According to optB88-vdW, HfMoSe6Zr in R3, rhombohedral (remark: doubtful: it includes the strain energy of another functional's geometry) has a formation energy per atom of -1.05 eV per atom.

According to DFT (PBEsol), MoNb in Cmmm, orthorhombic has a formation energy per atom of -0.09 eV per atom.

According to HSE06 hybrid DFT, MnCo3Pd in Imm2 (remark: doubtful: the cell isn't fully relaxed) has a formation energy per atom of -0.26 eV per atom.

At the r2SCAN+D3(BJ) level, BrI2Ti in Ama2, orthorhombic shows a formation energy per atom of -1.33 eV per atom.

According to TPSS, Mg2ZrGeO6 in R3 has a formation energy per atom of -2.66 eV per atom.

At the DFT (PBEsol) level, GeNi4Pd4Si3 in I4mm, tetragonal shows a formation energy per atom of -0.67 eV per atom.

At the PBEsol+SOC level, Au3Ta in Fm-3m, cubic shows a formation energy per atom of -0.04 eV per atom.

According to DFT-LDA, CoIn4La in Cmcm, orthorhombic (remark: doubtful: it includes the strain energy of another functional's geometry) has a formation energy per atom of -0.37 eV per atom.

According to OFR2, TiTaCr in Imma (remark: doubtful: it includes the strain energy of another functional's geometry) has a formation energy per atom of 0.01 eV per atom.

According to DFT (PBEsol), PbSe3TeZn3 in Pmm2, orthorhombic has a formation energy per atom of -0.46 eV per atom.

According to r2SCAN meta-GGA, CdNi5P in P4/mmm, tetragonal has a formation energy per atom of -0.19 eV per atom.

At the DFT (PBEsol) level, Ca3GdNP2 in Immm shows a formation energy per atom of -1.27 eV per atom.

At the r2SCAN meta-GGA level, Sr2ZrTiO6 in P4mm (remark: doubtful: it includes the strain energy of another functional's geometry) shows a formation energy per atom of -3.48 eV per atom.

At the DFT-LDA level, ordered In4.5Ga0.5Pb in P4/mmm, tetragonal (remark: doubtful: it includes the strain energy of another functional's geometry) shows a formation energy per atom of 0.02 eV per atom.

At the optB88-vdW level, CSi7Sn4 in Pm, monoclinic (remark: doubtful: it includes the strain energy of another functional's geometry) shows a formation energy per atom of 0.34 eV per atom.

According to vdW-DF-cx, Ca2IrRhZn4 in Amm2, orthorhombic (remark: doubtful: it includes the strain energy of another functional's geometry) has a formation energy per atom of -0.35 eV per atom.

At the WC level, AgBr2H in I4/mcm, tetragonal shows a formation energy per atom of -0.41 eV per atom.

At the DFT-LDA level, BaMg2Pd in Cmcm, orthorhombic (remark: doubtful: it includes the strain energy of another functional's geometry) shows a formation energy per atom of -0.46 eV per atom.

At the SCAN level, Au4In3SbSn2 in P3m1, trigonal (remark: doubtful: it includes the strain energy of another functional's geometry) shows a formation energy per atom of -0.27 eV per atom.

At the LAK level, Mg4Nb2Se9 in P6_3/m, hexagonal (remark: doubtful: it includes the strain energy of another functional's geometry) shows a formation energy per atom of -0.99 eV per atom.

According to HSE06 hybrid DFT, Hf2Zr2NbN5 in R-3m has a formation energy per atom of -1.67 eV per atom.

According to RPA@r2SCAN, HfNTa2 in P4/nmm, tetragonal (remark: doubtful: it includes the strain energy of another functional's geometry) has a formation energy per atom of -0.85 eV per atom.

According to SevenNet-0 (machine-learned potential), Cu3AgAl4O8 in R-3m has a formation energy per atom of -2.06 eV per atom.

According to r2SCAN meta-GGA, Ge2InLuO7 in C2/m, monoclinic (remark: doubtful: it includes the strain energy of another functional's geometry) has a formation energy per atom of -2.35 eV per atom.

According to MACE-MPA-0 (machine-learned potential), CsLuTe2 in P6_3/mmc, hexagonal has a formation energy per atom of -1.36 eV per atom.

According to TM, CrNb2Ru in Fm-3m, cubic has a formation energy per atom of -0.17 eV per atom.

According to rVV10, Ni2Pd3RuSi3 in Amm2, orthorhombic (remark: doubtful: it includes the strain energy of another functional's geometry) has a formation energy per atom of -0.45 eV per atom.

At the HSE06 hybrid DFT level, MgLuNi2P2 in P-3m1 shows a formation energy per atom of -0.98 eV per atom.

At the DFT-LDA level, Ti6IrPd in Pm-3 (remark: doubtful: it includes the strain energy of another functional's geometry) shows a formation energy per atom of -0.48 eV per atom.

At the revTPSS level, Mg3TaO4 in Cmmm (remark: doubtful: it includes the strain energy of another functional's geometry) shows a formation energy per atom of -2.20 eV per atom.

At the r2SCAN+rVV10 level, BaFMgP in P4/nmm, tetragonal shows a formation energy per atom of -2.33 eV per atom.

At the r2SCAN meta-GGA level, FeMnSe3 in P2_1/m, monoclinic (remark: doubtful: it includes the strain energy of another functional's geometry) shows a formation energy per atom of -0.40 eV per atom.